Simulation summary

Sc5SbSe5 (C2/m) by DFT-r2SCAN => lattice constant a 12.31 Å, lattice constant b 5.541 Å, lattice constant c 7.798 Å, density 4.871 g/cm³, mean distance to the nearest neighbour 2.717 Å, β of the conventional cell 108.2 °